Simulation summary

Within DFT-PBEsol, KBaBiI6 [P312, No. 149] is found to have a theoretical smallest direct gap of 2.914 eV.